First-principles data

With r2SCAN on HSE06 geometries, we obtain for arsenic on the silicon site adjacent to fluorine on the oxygen site (AsSi–FO) in α-quartz SiO2 (P3221) (charge +1, spin 1/2, about C1 symmetry, nucleus: O with 2 Si at 1.64 Å, 2.59 Å from the atom with the most spin) (remark: this charge is never the stable one) a spin density integrated over the atom's Voronoi cell of 0.120 electrons.

With r2SCAN on HSE06 geometries, we obtain for manganese on the hafnium site (MnHf) in monoclinic HfO2 (P21/c) (charge -2, spin 5/2, about C1 symmetry, nucleus: Hf with 7 O at 1.96 to 2.28 Å, 3.83 Å from the atom with the most spin) a spin density integrated over the atom's Voronoi cell of 0.011 electrons.

With DD-PBE0 on HSE06 geometries, we obtain for a substitutional boron impurity adjacent to a substitutional gallium impurity (BSi–GaSi) in diamond cubic Si (charge -1, spin 1/2, about C3v symmetry, nucleus: Si with 1 B at 2.05 Å and 3 Si at 2.39 to 2.40 Å, 2.05 Å from the atom with the most spin, mean of 3 alike) (remark: probably depends on the cell's size) a spin density integrated over the atom's Voronoi cell of 0.015 electrons.

Calculations on fluorine on the oxygen site adjacent to a silicon vacancy defect (FO–VSi) in sinoite (Si2N2O) (charge -2, spin 1/2, about C1 symmetry, nucleus: Si with 3 N at 1.63 to 1.79 Å and 1 O at 1.66 Å, 4.46 Å from the atom with the most spin) with r2SCAN on HSE06 geometries yield a spin density integrated over the atom's Voronoi cell of 0.006 electrons.